[DFT-r2SCAN] Ti3Pt4 in I4/mmm, #139: ΔH_f = -0.90 eV/atom
[DFT-HSE06] CaNbS3 in Pm-3m, #221: calculated electronic band gap = 0.00 eV
[DFT-PBEsol] NiCO3 in R-3c, +1% uniaxial strain along [1-100] (remark: not the ground state; doubtful): effective mass of electrons = 2.50 mₑ
[HSE03] Rh4Sb4SeS3 in R3, #146: calculated electronic band gap = 1.28 eV
[PET-OMat-S (machine-learned potential)] CoNi5Si3 in I-4m2, #119, keeping the CoPt5Si3 lattice: Hill-averaged shear modulus G_H = 37.67 GPa, VRH Young's modulus = 92.00 GPa, elastic modulus C11 = 107.5 GPa, elastic modulus C12 = 26.03 GPa, elastic modulus C13 = 32.13 GPa, elastic modulus C33 = 99.25 GPa
[DFT-r2SCAN] PtPdNi2 in R-3m, #166, ferromagnetically ordered: density of states within about 0.4 eV of the Fermi energy = 1.071 states/eV per atom, spin polarisation of the electronic states near the Fermi level = -43.79 %, maximum spin magnetic moment on a single atom = 0.958 μ_B
[DFT-HSE06] Ti2NbCu6Al3 in P4/mmm, -0.5% biaxial strain in the (001) plane: V/N = 13.8 Å³/atom
[OFR2] Tl5CuO2Te in P4/mmm, #123: density of states within about 0.2 eV of the Fermi energy = 0.315 states/eV per atom
[DFT-PBEsol] HfCoSi in R-3m: V/N = 15.8 Å³/atom
[DFT-PBEsol] MgLi2SnSe4 in I-4, #82: ΔH_f = -0.91 eV/atom
[DFT-r2SCAN] NbCo4Ti5 in P4/mmm, #123: V/N = 14.2 Å³/atom
[DFT-r2SCAN] LaYO3 in R-3, #148, R-3 configuration, 56% heteroatomic pairs (remark: doubtful: a label or description may not fit the structure that was computed): total energy with respect to the R-3 configuration with 61% unlike-atom pairs = -7.006 meV per atom
[revTPSS] Cs2InSb in P21/m, #11, uniaxial strain ε = +0.5% along [010]: calculated electronic band gap = 0.40 eV
[DFT-PBEsol] Sc3Ti3Rh4In6 in Amm2, #38, keeping the Hf3Sc3Rh4In6 lattice: density of states within about 0.4 eV of the Fermi energy = 0.672 states/eV per atom
[DFT (LDA)] Cu2CrI6 in R3: density of states within about 0.2 eV of the Fermi energy = 0.898 states/eV per atom, spin polarisation of the electronic states near the Fermi level = 39.89 %, maximum spin magnetic moment on a single atom = 2.848 μ_B
[DFT-PBEsol] CdMn2O4 in Imma, #74: ΔH_f = -1.39 eV/atom
[DFT-PBEsol] Nb6GaPb in Pm-3, #200: density of states within about 0.2 eV of the Fermi energy = 1.453 states/eV per atom
[optB88-vdW] BaTiH4 in R-3m, #166: ΔH_f = -0.28 eV/atom
[DFT-PBEsol] WTiSeS3, 2D sheet: ΔH_f = -0.93 eV/atom
[PET-OMAD-S (machine-learned potential)] Nb3Cu2Al4 in C2/m: Hill-averaged shear modulus G_H = 71.91 GPa, VRH Young's modulus = 184.2 GPa, Poisson's ratio ν_H in the Hill approximation = 0.281, aggregate compressional wave velocity V_P = 6.147 km/s, aggregate shear-wave velocity V_S = 3.394 km/s, θ_D^el = 454.7 K
[DFT-r2SCAN] RuCrCoGa in F-43m, #216 (remark: doubtful): crystal density = 9.402 g/cm³, mean nearest-neighbour distance = 2.528 angstrom, lattice parameter a = 5.839 angstrom, mean Cr-site bond distance (CN = 8) = 2.528 angstrom
[mBEEF] Ti2MnIr2PdAl2 in P-4m2 (remark: doubtful: it includes the strain energy of another functional's geometry): ΔH_f = -0.94 eV/atom
[mBEEF] MgHf3N4 in I4/mmm, #139, uniaxial strain ε = +0.75% along [001]: V/N = 11.1 Å³/atom
[DFT (LDA)] ZnGeSe in P3m1: bulk modulus B = 69 GPa
[DFT-PBEsol] SrNa2S2 in I4/mmm, #139 (remark: doubtful): direction-averaged hole mass m_h (harmonic mean) = 0.619 mₑ
[DFT-PBEsol] PtNi4Zn in Cmmm, #65, ferromagnetically ordered: ΔH_f = -0.14 eV/atom
[DFT-r2SCAN] vacancy-ordered double perovskite Rb2SeBr6 in Fm-3m: bulk modulus B = 14 GPa
[PET-OMat-S (machine-learned potential)] TaMn2Ga in P4/mmm: ΔH_f = -0.22 eV/atom
[DFT-PBEsol] C14 TaCo2 in P63/mmc, +3.6% biaxial strain in the (10-10) plane: density of states within about 0.4 eV of the Fermi energy = 1.520 states/eV per atom, E(ε) − E(0) = 43.44 meV per atom, mean biaxial stress (tension positive) = 15.13 GPa
[DFT (LDA)] NbMo3Se6Te2 in P3m1, #156, under 4 GPa pressure: density of states within about 0.4 eV of the Fermi energy = 0.297 states/eV per atom
[GLLB-SC] Zn4SeTe2S in Cm, #8: calculated electronic band gap = 1.59 eV
[DFT (LDA)] C7H3ClN2O2 in P-1, #2 (remark: doubtful): direction-averaged hole mass m_h (harmonic mean) = 3.490 mₑ